Simulation summary

With PBEsol, we obtain for a nanosheet of NbTaZr2S4Se4 (remark: doubtful) a work function of 5.27 eV.

With PBE, we obtain for a sheet of Nb2CO2 (+1% biaxial strain in its plane) a work function of 5.70 eV.

Calculations on a nanosheet of niobium disulfide (NbS2) with r²SCAN yield a work function of 6.21 eV.

With HSE06, we obtain for a sheet of SnSeTe (on the lattice of MoSeTe) (remark: doubtful: this k-mesh is coarse for a metal) a work function of 5.66 eV.